Calculated properties

r²SCAN run on Pd9Pt2Bi (space group P4/mmm, no. 123) finished: plasma frequency ωp = 3.13 eV, root mean square (RMS) electron velocity on the Fermi surface = 2.43 ×10⁵ m/s, λ × ρ0 = 15.2 ×10⁻¹⁶ Ω m², lowest plasma frequency ωp = 2.56 eV, largest principal plasma frequency = 3.38 eV, ρλ product along the best axis = 13.2 ×10⁻¹⁶ Ω m²
r²SCAN run on Sm4MgRh (space group F-43m, no. 216) finished: plasma frequency ωp = 1.60 eV, root mean square (RMS) electron velocity on the Fermi surface = 1.96 ×10⁵ m/s, λ × ρ0 = 41.2 ×10⁻¹⁶ Ω m²
r²SCAN run on Zr3O (space group P6322, no. 182) finished: plasma frequency ωp = 2.41 eV, root mean square (RMS) electron velocity on the Fermi surface = 2.31 ×10⁵ m/s, λ × ρ0 = 21.5 ×10⁻¹⁶ Ω m², lowest plasma frequency ωp = 1.85 eV, largest principal plasma frequency = 3.25 eV, ρλ product along the best axis = 11.7 ×10⁻¹⁶ Ω m²
r²SCAN+U run on Ra2Cu2AmNbO8 (space group P4/mmm, no. 123) finished: plasma frequency ωp = 0.34 eV, root mean square (RMS) electron velocity on the Fermi surface = 0.89 ×10⁵ m/s, λ × ρ0 = 486 ×10⁻¹⁶ Ω m², lowest plasma frequency ωp = 0.09 eV, largest principal plasma frequency = 0.41 eV, ρλ product along the best axis = 333 ×10⁻¹⁶ Ω m²
r²SCAN run on thallium (space group Im-3m, no. 229) finished: plasma frequency ωp = 8.37 eV, root mean square (RMS) electron velocity on the Fermi surface = 13.3 ×10⁵ m/s, λ × ρ0 = 9.67 ×10⁻¹⁶ Ω m²
r²SCAN run on Y3Mg3IrCuAg (space group P-6, no. 174) finished: plasma frequency ωp = 3.24 eV, root mean square (RMS) electron velocity on the Fermi surface = 3.08 ×10⁵ m/s, λ × ρ0 = 16.8 ×10⁻¹⁶ Ω m², lowest plasma frequency ωp = 2.56 eV, largest principal plasma frequency = 4.29 eV, ρλ product along the best axis = 10.3 ×10⁻¹⁶ Ω m²
r²SCAN run on PdZn3 (space group I4/mmm, no. 139) finished: plasma frequency ωp = 7.74 eV, root mean square (RMS) electron velocity on the Fermi surface = 10.6 ×10⁵ m/s, λ × ρ0 = 9.04 ×10⁻¹⁶ Ω m², lowest plasma frequency ωp = 7.18 eV, largest principal plasma frequency = 8.00 eV, ρλ product along the best axis = 8.76 ×10⁻¹⁶ Ω m²
r²SCAN run on HfAu9 (space group C2/m) finished: plasma frequency ωp = 4.68 eV, root mean square (RMS) electron velocity on the Fermi surface = 6.63 ×10⁵ m/s, λ × ρ0 = 16.1 ×10⁻¹⁶ Ω m², lowest plasma frequency ωp = 4.23 eV, largest principal plasma frequency = 5.08 eV, ρλ product along the best axis = 14.8 ×10⁻¹⁶ Ω m²
r²SCAN+rVV10 run on rock-salt lutetium bismuthide (space group Fm-3m, no. 225) finished: plasma frequency ωp = 2.37 eV, root mean square (RMS) electron velocity on the Fermi surface = 7.45 ×10⁵ m/s, λ × ρ0 = 66.9 ×10⁻¹⁶ Ω m²
r²SCAN run on ZnGa5Sn (space group P4/mmm, no. 123) finished: plasma frequency ωp = 8.89 eV, root mean square (RMS) electron velocity on the Fermi surface = 13.0 ×10⁵ m/s, λ × ρ0 = 8.50 ×10⁻¹⁶ Ω m², lowest plasma frequency ωp = 8.66 eV, largest principal plasma frequency = 9.00 eV, ρλ product along the best axis = 8.25 ×10⁻¹⁶ Ω m²
r²SCAN run on La2Au3Al4Sb (space group P-4m2, no. 115) finished: plasma frequency ωp = 4.06 eV, root mean square (RMS) electron velocity on the Fermi surface = 6.28 ×10⁵ m/s, λ × ρ0 = 19.7 ×10⁻¹⁶ Ω m², lowest plasma frequency ωp = 2.98 eV, largest principal plasma frequency = 4.50 eV, ρλ product along the best axis = 16.4 ×10⁻¹⁶ Ω m²
r²SCAN run on Co2Ge (space group P4/nmm) finished: plasma frequency ωp = 4.47 eV, root mean square (RMS) electron velocity on the Fermi surface = 3.66 ×10⁵ m/s, λ × ρ0 = 11.5 ×10⁻¹⁶ Ω m², lowest plasma frequency ωp = 3.83 eV, largest principal plasma frequency = 4.75 eV, ρλ product along the best axis = 10.0 ×10⁻¹⁶ Ω m²
r²SCAN+rVV10 run on Na2UHf2Te6 (space group C2/m, no. 12) finished: plasma frequency ωp = 2.02 eV, root mean square (RMS) electron velocity on the Fermi surface = 3.67 ×10⁵ m/s, λ × ρ0 = 46.7 ×10⁻¹⁶ Ω m², lowest plasma frequency ωp = 0.84 eV, largest principal plasma frequency = 2.41 eV, ρλ product along the best axis = 33.5 ×10⁻¹⁶ Ω m²
r²SCAN run on Hf4GaN2 (space group Cmcm) finished: plasma frequency ωp = 3.50 eV, root mean square (RMS) electron velocity on the Fermi surface = 4.71 ×10⁵ m/s, λ × ρ0 = 20.2 ×10⁻¹⁶ Ω m², lowest plasma frequency ωp = 2.52 eV, largest principal plasma frequency = 4.90 eV, ρλ product along the best axis = 10.7 ×10⁻¹⁶ Ω m²
r²SCAN+rVV10 run on AlGeTe3 (space group Cmc21, no. 36) finished: plasma frequency ωp = 2.10 eV, root mean square (RMS) electron velocity on the Fermi surface = 3.20 ×10⁵ m/s, λ × ρ0 = 40.1 ×10⁻¹⁶ Ω m², lowest plasma frequency ωp = 1.48 eV, largest principal plasma frequency = 2.60 eV, ρλ product along the best axis = 26.3 ×10⁻¹⁶ Ω m²
r²SCAN run on NbVW4 (space group P4/mmm, no. 123) finished: plasma frequency ωp = 6.56 eV, root mean square (RMS) electron velocity on the Fermi surface = 8.49 ×10⁵ m/s, λ × ρ0 = 10.1 ×10⁻¹⁶ Ω m², lowest plasma frequency ωp = 5.88 eV, largest principal plasma frequency = 6.88 eV, ρλ product along the best axis = 9.17 ×10⁻¹⁶ Ω m²